First-principles data

Zr5SiSb3 [P63/mcm] (r2SCAN structure) was studied in r²SCAN + Boltzmann transport with a constant mean free path (remark: this method missed its lab check), where its apparent carrier density from the size of the mean Hall coefficient at 295 K equals 0.399 ×10²² cm⁻³ and its Hall mobility at 295 K per nm of mean free path equals 5.47 cm²/(V s).
the F dopant at the O site of amorphous In-Ga-O with cation ratio In:Ga = 1:2 (O site, d(Ga–O) = 1.94, 1.97 Å and d(In–O) = 2.19 Å in the defect-free cell) was studied in DD-PBE0 (remark: a learned potential made the glass; not checked against measurements; one site in one model; includes a lasting rearrangement of the glass), where its transition level below conduction band (+1/-1) equals -0.52 eV.
O-vacancy defect in an a-In-Zn-O film composition of In:Zn = 1:2 (atomic) (model 2 (156 atoms/cell)) was studied in HSE06 (relaxed in HSE06) (remark: a learned potential made the glass; not checked against measurements; corrected for the glass's own relaxation), where its long-range migration barrier from the deepest site (charge +2) equals 1.15 eV.
Within B2GP-PLYP-D3(BJ)//ωB97X-D3(BJ), the gas-phase dissociation TiF4(NMe3) → TiF4 + NMe3 (remark: not checked against measurements) is found to have a bond dissociation energy at 0 K of 1.04 eV.
Within transition-state theory on r²SCAN+rVV10, the reaction O-[C3H9Si]* + Ru(EtCp)2 → O-Ru(EtCp)* + [C3H9Si]EtCp (Ru(EtCp)2 = bis(ethylcyclopentadienyl)ruthenium) at a full inhibitor layer of (dimethylamino)trimethylsilane (bound by SiMe3(NMe2) + H* → SiC3H9* + C2H7N; 0.7 per nm²) on methylated amorphous SiO2 (a model of SiOCH), with 2.8 Si-CH3 and 1.4 OH per nm² (1.45 nm² cell, gas at 10 Pa) (remark: not checked against measurements; a higher saddle may lie on the way; from a constrained structure, not a true saddle; one patch of a glass that a learned potential made; the slab may have a lower form; with estimated vibrations) is found to have a log10 of the net rate per site in s⁻¹, ignoring competing reactions (150 °C) of -38.6, a log10 of the net rate per site in s⁻¹, ignoring competing reactions (250 °C) of -31.1 and a log10 of the net rate per site in s⁻¹, ignoring competing reactions (350 °C) of -26.2.
Within r²SCAN+rVV10, Pt(MeCp)Me3 adsorbed on bare Si0.5Ge0.5(100), with buckled dimers (p(2×2)) (coverage 0.82 per nm², reacted: split into PtC8H13 (on Ge and Si) and CH3 (on Si), 4 Pt-C bonds opened) (remark: this method missed its lab check; one random arrangement of the alloy; other products may be lower) is found to have a reactive adsorption energy from the gas (negative if exothermic) of -2.90 eV.
A C atom (in C3H9Si; bonded to 3 H and Si; one of 3 alike) of reacted SiHMe3 (split into C3H9Si (on O) and H (on Ru)) on Ru(0001), with a quarter layer of O in hcp hollows (2×2) (coverage 0.99 per nm²) was studied in RPBE ΔSCF on r²SCAN+rVV10 geometries (remark: not checked against measurements; other products may be lower; the hole is probably overscreened in this small cell), where its core-level C 1s binding-energy shift (relative to C bonded to 3 H and Si in gaseous SiHMe3, after adding the adsorbate-free surface's work function) equals -0.65 eV.
Within HISS, Re on Hf's site in monoclinic HfO2 [P21/c] (net spin 3 μB at charge 0 and 2 μB at charge -1) (remark: the host also self-traps holes; such values missed their lab check) is found to have a vertical emission energy if radiative (hole capture at charge -1) of 4.33 eV and a vertical photoionization energy (hole release from charge 0) of 6.16 eV.
Within detailed balance with unit sticking on rev-vdW-DF2, Al(N(CH$_{3}$)$_{2}$)2F adsorbed on the Al/Ir-terminated IrAl(110) surface (remark: this method missed its lab check on binding energies) is found to have a log10 of the desorption rate constant in s⁻¹ (200 °C) of -11.0, a log10 of the desorption rate constant in s⁻¹ (300 °C) of -5.6 and a log10 of the desorption rate constant in s⁻¹ (400 °C) of -1.9.
Within r²SCAN+rVV10, the reaction O-H* + Mo(MeCp)(CO)2(NO) → O-Mo(CO)2(NO)* + MeCpH (Mo(MeCp)(CO)2(NO) = dicarbonyl(methylcyclopentadienyl)(nitrosyl)molybdenum) on O-terminated TiN(111) with 1 ML O on the sites of the next N layer and H on 1/3 of the O atoms (0.93 nm² surface unit cell) (remark: not checked against measurements) is found to have a reaction energy (from the separated reactants to the separated products) of -0.25 eV.
Within r²SCAN+rVV10, 1,3-dimethylimidazol-2-ylidene adsorbed on Co(0001), with a full layer of H in fcc hollows (adsorbed as the whole molecule, 1.19 per square nanometre) (remark: at best metastable, as a reacted form is lower in r2SCAN+rVV10; a bond of the surface opens) is found to have a deformation energy of the surface of 1.06 eV, a deformation energy of the adsorbate of 0.15 eV, an interaction energy of the deformed adsorbate and surface of -2.21 eV and a nonlocal dispersion term of the adsorption energy of -0.45 eV.
Within ωB97M-V/SMD//B3LYP-D4, the aqueous cleavage of the Ge-H bond of Ge(GeH3)(OH)2-H (a cluster model of germanium) by F⁻ (3 further explicit waters, etchant at 1 mol/L, an alternative to the lowest path found, associative path) (remark: this method missed its lab check; ωB97M-V's barriers for Ge and SiGe are far above those from measured etch rates) is found to have a Gibbs energy barrier at 25 °C (largest rise from the reactants or any minimum reached first) of 149.9 kJ/mol.